crystal & method & remark & result \\
\hline
interstitial H in amorphous In-Ta oxide (In:Ta = 5:1) & HISS & a learned potential made the glass; not checked against measurements; leaves out levels buried in the valence band; some of its traps are shallow in r2SCAN, and may ionise in a larger cell & σ(ε_KS) of the filled defect level over sites, charge -1, OH group with two trapped electrons nearby 0.29 eV \\
an O vacancy holding one H in amorphous In-Ga-Sn-Zn oxide (In:Ga:Sn:Zn = 2:1:1:2) & HISS & a learned potential made the glass; not checked against measurements; leaves out levels buried in the valence band; some of its traps are shallow in r2SCAN, and may ionise in a larger cell & std. dev. over sites of the occupied defect KS level, charge -1 0.45 eV \\
H-occupied O vacancy in amorphous Ga-Sn oxide with Ga:Sn = 1:1 & DFT (r2SCAN) & a learned potential made the glass; not checked against measurements; leaves out levels buried in the valence band; some of its traps are shallow in r2SCAN, and may ionise in a larger cell & std. dev. over sites of the occupied defect KS level, charge -1 0.30 eV \\
H interstitial in amorphous In-Si-O (In:Si = 14:1) & DD-PBE0 & a learned potential made the glass; not checked against measurements; leaves out levels buried in the valence band; some of its traps are shallow in r2SCAN, and may ionise in a larger cell & σ(ε_KS) of the filled defect level over sites, charge -1, OH group with two trapped electrons nearby 0.39 eV \\
oxygen vacancy in amorphous indium–tungsten–zinc oxide (In:W:Zn atomic ratio 3:1:2) & HISS & a learned potential made the glass; leaves out levels buried in the valence band; some of its traps are shallow in r2SCAN, and may ionise in a larger cell & std. dev. over sites of the occupied defect KS level, charge 0 0.60 eV \\
H interstitial in amorphous In-La-O (In:La = 5:1) & HISS & a learned potential made the glass; not checked against measurements; leaves out levels buried in the valence band; some of its traps are shallow in r2SCAN, and may ionise in a larger cell & σ(ε_KS) of the filled defect level over sites, charge -1, OH group with two trapped electrons nearby 0.39 eV \\
V_O defect in amorphous In-Sb oxide, In/Sb = 5/1 & HSE06 (relaxed in HSE06) & a learned potential made the glass; probably too shallow; leaves out levels buried in the valence band; some of its traps are shallow in r2SCAN, and may ionise in a larger cell & std. dev. over sites of the occupied defect KS level, charge 0 0.32 eV \\